First-principles data

With r2SCAN meta-GGA, we obtain for Ag2Ga2SSe3 in C2 a highest infrared-active longitudinal optical mode frequency of 362 1/cm.
With r2SCAN meta-GGA, we obtain for double perovskite HoO6SbSr2 a highest infrared-active longitudinal optical mode frequency of 719 1/cm.
Calculations on CoF4K2 in C2/m with r2SCAN+U and HSE06 yield a highest infrared-active longitudinal optical mode frequency of 513 1/cm.
With r2SCAN+U and HSE06, we obtain for spinel CoO4Rh2 a highest infrared-active longitudinal optical mode frequency of 646 1/cm.
Calculations on InSSe in P21/c with r2SCAN and r2SCAN+rVV10 yield a highest infrared-active longitudinal optical mode frequency of 325 1/cm.
Calculations on Ba2LuO6Ru in Fm-3m with r2SCAN and HSE06 yield a highest infrared-active longitudinal optical mode frequency of 715 1/cm.
Calculations on pseudowollastonite-type GeO3Sr with r2SCAN meta-GGA yield a highest infrared-active longitudinal optical mode frequency of 893 1/cm.
Calculations on Fe2La2O3S2 in I4/mmm with r2SCAN and HSE06 yield a highest infrared-active longitudinal optical mode frequency of 561 1/cm.
Calculations on Ba2La2NiO12Te2 in R-3 with r2SCAN+U and HSE06 yield a highest infrared-active longitudinal optical mode frequency of 729 1/cm.
With r2SCAN and r2SCAN+rVV10, we obtain for BaCaSe3Zn in Cmcm a highest infrared-active longitudinal optical mode frequency of 260 1/cm.
Calculations on B2BaO7Sb2 in R32 with r2SCAN meta-GGA yield a highest infrared-active longitudinal optical mode frequency of 1048 1/cm.
Calculations on GaHo3S6 in Cmc21 with r2SCAN meta-GGA yield a highest infrared-active longitudinal optical mode frequency of 384 1/cm.
Calculations on Ga2SeTe3Zn in P1 with r2SCAN and r2SCAN+rVV10 yield a highest infrared-active longitudinal optical mode frequency of 246 1/cm.
With r2SCAN meta-GGA, we obtain for CsCl-type CsAu in Pm-3m a highest infrared-active longitudinal optical mode frequency of 74 1/cm.
With r2SCAN meta-GGA, we obtain for Ba2Cu5S6Y in C2/m a highest infrared-active longitudinal optical mode frequency of 386 1/cm.
With r2SCAN meta-GGA, we obtain for CrMg3N4 in Pmn21 a highest infrared-active longitudinal optical mode frequency of 905 1/cm.
With r2SCAN meta-GGA, we obtain for SrGe4O9 in P321 a highest infrared-active longitudinal optical mode frequency of 920 1/cm.
Calculations on α-PbO2-type H2Mg with r2SCAN meta-GGA yield a highest infrared-active longitudinal optical mode frequency of 1413 1/cm.
Calculations on As2Mn3O8 in P21/c with r2SCAN+U and HSE06 yield a highest infrared-active longitudinal optical mode frequency of 884 1/cm.
Calculations on In2GaAlS6 in C2/c with r2SCAN meta-GGA yield a highest infrared-active longitudinal optical mode frequency of 500 1/cm.
With r2SCAN meta-GGA, we obtain for BiO9P3 in C2221 a highest infrared-active longitudinal optical mode frequency of 1352 1/cm.
With r2SCAN meta-GGA, we obtain for CaIrO3-type GeMgO3 a highest infrared-active longitudinal optical mode frequency of 783 1/cm.
Calculations on F3InMn in P-1 with r2SCAN+U+rVV10 and HSE06 yield a highest infrared-active longitudinal optical mode frequency of 421 1/cm.
Calculations on BaCu2GeS4 in P3121 with r2SCAN meta-GGA yield a highest infrared-active longitudinal optical mode frequency of 401 1/cm.